DFT results

PBEsol run on orthorhombic intermetallic Y2Ir4NiGa3 in C222 finished: lattice constant a = 5.630 Å, lattice constant b = 5.640 Å, lattice constant c = 10.74 Å
r2SCAN run on monoclinic Al3 As6 Ga5 Sb2 in Pm finished: lattice constant a = 8.202 Å, lattice constant b = 4.099 Å, lattice constant c = 12.24 Å
r2SCAN run on wolframite InNbO4, cadmium on the indium site (CdIn), site fraction 1/4 finished: lattice constant a = 4.882 Å, lattice constant b = 5.834 Å, lattice constant c = 5.169 Å, mean distance from the doped site to its 6 nearest neighbours = 2.252 Å, change in volume per atom = 1.393 %
r2SCAN+rVV10 run on monoclinic Mo1 S1 Se7 W3 in Pm finished: lattice constant a = 5.689 Å, lattice constant b = 3.285 Å, lattice constant c = 13.07 Å